Computed values

Q: What does TASK give for C on As's site with added H near the interface of Al2O3 on As-terminated In0.5Ga0.5As(001) (3.8 Å into the In0.5Ga0.5As from interface 1, the upper As-terminated (001) face of In0.5Ga0.5As against Al2O3) (remark: one site in one model; shallow levels aren't counted)?
A: The stable charge state across the In$_{0.5}$Ga$_{0.5}$As band gap is 0.00 e.

Q: What does harmonic transition-state theory on r2SCAN+rVV10//rev-vdW-DF2 give for the reaction Sc(Me-amd)Cp2* → Sc(Me-amd)(Cp)* + (Cp)* on Al/Sc-terminated Al3Sc(111) precovered with 10.3 Sc per nm² (2.03 nm² cell, Me-amd: N,N'-dimethylacetamidinate) (remark: the same calculation in rev-vdW-DF2 missed its lab check on clean surfaces' barriers; may include the slab's own magnetism; the program warned about an electronic state; an adsorbate's ring lies on the surface, and has nearly left its metal; an adsorbed state may be short-lived; it may split as it lands; the path may rise further; only an estimate, as no saddle converged; may be too fast, as any rise to the separated fragments isn't counted)?
A: The log10 of the rate constant of the forward reaction in s⁻¹ at 200 °C is 12.6, the log10 of the rate constant of the forward reaction in s⁻¹ at 300 °C is 12.6 and the log10 of the rate constant of the forward reaction in s⁻¹ at 400 °C is 12.6.

Task: estimate the TASK on r2SCAN+rVV10 geometries result for a shorted capacitor of wurtzite AlN (0001) between Ti-ended TiN(111) electrodes (8 cation planes thick, rock-salt TiN strained to fit the film, abrupt single-domain model, with 1/3 N removed for each outermost cation at its top interface, polarized toward the top interface) (remark: not checked against measurements; sensitive to spin).
Answer: E$_{z}$ in the film (+z along the out-of-plane polarization) -0.6 MV/cm

Task: estimate the HSE06 result for interstitial C next to interstitial O in 4H-SiC (space group P63mc) (net spin 0 μB at charge +2 and 1 μB at charge +1) (remark: such barriers missed their lab check, and real ones can be far lower).
Answer: classical thermal barrier for electron capture from the 1D configuration-coordinate model, starting charge state +2 1.81 eV, Marcus activation energy for electron capture by the defect in charge state +2 1.43 eV, hole capture barrier E$_{b}$ (classical, CCD, initial charge state q = +1) 0.30 eV and hole capture barrier from Marcus theory (initial charge state +1) 0.29 eV

Q: What does r2SCAN-D4/SMD//B3LYP-D4 give for the aqueous cleavage of the Si-Si bond of SiH-Si at a corner of a ten-atom cage cut from silicon and capped with H, as on a (111) face (a cluster model of silicon) by water (helped by NH3) (3 further explicit waters, etchant at 1 mol/L, direct path with no adduct) (remark: this method missed its lab check)?
A: The reactant-complex free energy at 25 °C, referenced to the free reactants is 26.0 kJ mol⁻¹, the first-step activation free energy measured from the separated reactants (Si–O formation with Si–Si scission and H transfer, 25 °C) is 73.7 kJ mol⁻¹, the Gibbs energy with respect to the infinitely separated reactants of the intermediate with the bond cleaved and a new group attached to the centre at 25 °C is 69.6 kJ mol⁻¹, the G(TS2) − G(separated reactants) for H transfer at 25 °C is 70.9 kJ mol⁻¹ and the Gibbs free energy of the product complex relative to the separated reactants at 25 °C is -12.9 kJ mol⁻¹.

Q: What does HSE06 give for oxygen vacancy with incorporated fluorine near the interface of amorphous SiO$_{2}$ on amorphous InGaZnO$_{4}$, model 2 (6.4 Å into the amorphous InGaZnO4 from interface 2) (remark: one site in one model; includes a wider rearrangement of the stack; a lower structure may be missing; not checked against measurements)?
A: The binding energy relative to interstitial F 7.0 Å into amorphous InGaZnO$_{4}$, bound positive, Fermi level at the amorphous InGaZnO$_{4}$ valence band edge is 1.05 eV.

Task: estimate the r2SCAN+rVV10//rev-vdW-DF2 result for Ni(CH$_{2}$CHCH$_{2}$)$_{2}$* → Ni(CH$_{2}$CHCH$_{2}$)(CH$_{2}$CCH$_{2}$)* + H* over Si-terminated NiSi$_{2}$(111) in the presence of 5.2 CH$_{2}$CHCH$_{2}$ per nm² (1.15 nm² cell) (remark: the same calculation in rev-vdW-DF2 missed its lab check on clean surfaces' barriers; the layer has a lower arrangement that the search missed; the surface itself rearranges; the search may have missed a lower arrangement of the layer).
Answer: transition-state energy relative to the gas-phase reactant 1.75 eV

Q: What does r2SCAN give for an As vacancy near the interface of pseudomorphic In0.5Ga0.5P on GaAs(001) (2.1 Å into the GaAs from interface 1, at a site bonded to 4 Ga) (remark: one site in one model; includes a wider rearrangement of the stack; the same calculation in HSE06 missed its lab check)?
A: The effective correlation energy U for defect charge q = -1 is 0.37 eV.

Q: What does r2SCAN give for an O atom (bonded to 3 In and 1 Ga; 3.76 Å from the defect) at an O vacancy (charge 0; the missing O was bonded to 4 In; nearest metals In at 1.6 Å, In at 2.2 Å, In at 2.2 Å, In at 2.6 Å and In at 3.6 Å) in amorphous indium gallium oxide with an atomic In:Ga ratio of 2:1 (remark: such values missed their lab check; a learned potential made the glass; the sign means little, as η is near 1)?
A: The ¹⁷O quadrupolar coupling constant C_Q is 1.41 MHz and the η$_{Q}$ is 0.99.

Q: What does rev-vdW-DF2 give for an ordered monolayer of the phosphonic acid C6H7O3P (R-PO(OH)2 → RPO3H* + H*, R = phenyl, H* on a surface anion) on bare (10$\bar{1}$0)-oriented GaN surface (4.06 molecules per nm², 2 per cell) (remark: not checked against measurements; protons moved, so the layer isn't quite the equation's product)?
A: The grafting energy per molecule from the vapour onto the ungrafted surface (favourable when negative) is -4.54 eV and the monolayer formation energy per unit area from the uncoated surface and the gas (negative if favourable) is -18.4 eV/nm².

Task: estimate the PW6B95-D3(BJ)//ωB97X-D3(BJ) result for the metathesis reaction MoO$_{2}$Br$_{2}$ + SiCl(CH$_{3}$)$_{3}$ → MoO$_{2}$BrCl + SiBr(CH$_{3}$)$_{3}$ in the gas phase (remark: not checked against measurements).
Answer: ΔH‡(298 K) relative to separated reactants on the singlet surface 99.6 kJ mol⁻¹

Q: What does LDA give for Sc,H-codoped polar orthorhombic Hf$_{0.5}$Zr$_{0.5}$O$_{2}$ (Pca2₁) with Sc on 6.25% of cation sites and H on 3.12% of anion sites (stress-free, one quasi-random Hf15Zr15Sc2O62H2 cell, uniform polarization reversal through the tetragonal structure) (remark: the same calculation in r2SCAN+rVV10 missed its lab check; real films switch at far lower fields)?
A: The theoretical intrinsic coercivity from the steepest slope of the polarization-reversal path, forward is 13.0 MV/cm and the intrinsic E$_{c}$ from the steepest slope of the path (backward) is 12.6 MV/cm.